Formula, Case, Functional, Remark, in-plane strain εa imposed through the basal lattice constant (tensile > 0) [%], "c-parameter misfit strain imposed on the film plane (+ tensile, − compressive) [%]"
"TiO2:Y (rutile, 2 Y_Ti + 1 V_O in 8 f.u.)", "(101) epilayer commensurately strained on MoO2, most stable atomic arrangement identified, sp. gr. P1", LDA, not checked against measurements; the film keeps a shear from its dopants' order, 2.52, -11.03